Within EAM (force field), intermetallic Fe$_{3}$CoPdCu in P3m1 is found to have a bulk modulus B$_{0}$ of 166 GPa.